Simulation summary

Task: estimate the MACE-MPA-0 (machine-learned potential) result for a neutral Pt vacancy (site 1 of 4) in Sc2CrPt9 (P4/mmm) (24-atom cell, from the pure elements).
Answer: E_f 1.66 eV

Task: estimate the hybrid DFT (HSE06) result for a (001)-oriented film of Rh2B (thickness ~8 Å, Pd replacing the outermost Rh atoms).
Answer: N(E) within ~0.2 eV of E_F 0.432 states/eV per atom

Task: estimate the DFT (PBEsol) result for a (001)-oriented layered perovskite K2NiF4 surface (slab thickness = 13.0 Å) (remark: not the ground state).
Answer: surface energy per unit area 0.19 J/m2

Task: estimate the r²SCAN+rVV10 result for Ca_Mg in Rb2MgMnF6 (Fm-3m, no. 225) (1/4 substitution).
Answer: substitution energy E_sub -0.54 eV

Q: What does PBEsol+DMFT give for Fe_Mn in MgMnC2O6 (R-3, no. 148) (1/4 substitution)?
A: The largest local d moment surviving at long times in the paramagnet is 4.864 μB and the largest instantaneous d-shell magnetic moment is 4.878 μB.

Q: What does optPBE-vdW give for Hg_Zn (12-fold site) in BaZn6Si2 (P4/mmm, no. 123) (1/24 substitution) (remark: doubtful: it includes the strain energy of another functional's geometry)?
A: The substitution energy E_sub is 0.18 eV.

Task: estimate the PBEsol+SOC result for Cr substituting for Ti in corundum-type Ti2O3 (R-3c) (25% Cr).
Answer: N(E) within ~0.4 eV of E_F 0.546 states/eV per atom, total spin magnetic moment of the cell 2.346 μB, maximum spin magnetic moment on a single atom 2.456 μB and max. abs. orbital moment on a single atom 0.033 μB

Task: estimate the BEEF-vdW result for SrCuBiSe3 (P21/m, no. 11).
Answer: effective mass of electrons 0.28 m₀

Task: estimate the hybrid DFT (HSE06) result for a (10-10)-oriented TaMnGe surface (P-62m, no. 189) (slab thickness = 16.7 Å).
Answer: N(E) within ~0.2 eV of E_F 0.278 states/eV per atom, DOS spin polarization near E_F 24.75 % and maximum spin magnetic moment on a single atom 3.844 μB

Q: What does MACE-MPA-0 (machine-learned potential) give for Ti6ZnSn (P4/mmm, no. 123)?
A: The atomic volume is 17.1 Å³ per atom.

Q: What does OFR2 give for Ru2PN3 (Pm, no. 6)?
A: The atomic volume is 10.3 Å³ per atom.

Q: What does DFT (LDA) give for a (010)-oriented ordered BaSe0.5Te0.5 surface (Pmmn, no. 59) (slab thickness = 10.2 Å)?
A: The ionisation energy is 4.14 eV.

Task: estimate the HSE12 result for a (100)-oriented Ir3RhAl4 surface (I4/mmm, no. 139) (slab thickness = 4.2 Å).
Answer: N(E) within ~0.2 eV of E_F 0.436 states/eV per atom

Task: estimate the MS-PBEl result for Ni_Ge (site 1 of 2) in Y8Ge5Te (I-4, no. 82) (1/10 substitution) (remark: doubtful: it includes the strain energy of another functional's geometry).
Answer: substitution energy E_sub 1.68 eV

Q: What does DFT (r2SCAN) give for the (100) surface of CsLi2Sb (Pmmn) (9.5 Å film)?
A: The surface energy per unit area is 0.44 J/m2.

Q: What does DFT (PBEsol) give for a (110)-oriented ordered Hf0.6Ti0.4N surface (I4/mmm, no. 139) (slab thickness = 8.8 Å) (remark: doubtful)?
A: The N(E) within ~0.2 eV of E_F is 0.454 states/eV per atom.

Task: estimate the DFT (PBEsol) result for Ag2SiSe3 (Cmc21, no. 36).
Answer: atomic volume 23.9 Å³ per atom

Task: estimate the N12 result for In_Ge in Ba2GeAs2 (P21/c, no. 14) (1/8 substitution) (remark: doubtful: it includes the strain energy of another functional's geometry).
Answer: substitution energy E_sub 0.68 eV

Task: estimate the DFT (PBEsol) result for Ba3SrCa2 (P4/mmm, no. 123) (remark: without LO-TO splitting).
Answer: highest phonon wavenumber at q = 0 (without LO–TO splitting) 126 1/cm

Task: estimate the hybrid DFT (HSE06) result for a (101)-oriented Nb4MoGe3 surface (I4/mcm, no. 140) (slab thickness = 6.8 Å).
Answer: N(E) within ~0.2 eV of E_F 0.421 states/eV per atom

Q: What does vdW-DF-C09 give for neutral V_Lu in LaLuO3 (P63/mmc, no. 194) (30-atom host supercell)?
A: The total spin magnetic moment of the cell is 3 μB and the maximum spin magnetic moment on a single atom is 0.543 μB.

Q: What does rMS-RPBEl give for a (100)-oriented film of SrRhZn (with a thickness of about 9 Å, orientation given in the ordered crystal's own axes)?
A: The work function is 2.89 eV.

Task: estimate the GW (G0W0@r²SCAN) result for ordered Ba1.5Sr1.5TaN3 (Pm, no. 6).
Answer: computed band-gap energy 1.80 eV

Q: What does DFT (LDA) give for a (010)-oriented FePt3Ni4 surface (Immm, no. 71) (slab thickness = 3.7 Å)?
A: The N(E) within ~0.2 eV of E_F is 1.630 states/eV per atom, the DOS spin polarization near E_F is -57.97 % and the maximum spin magnetic moment on a single atom is 3.234 μB.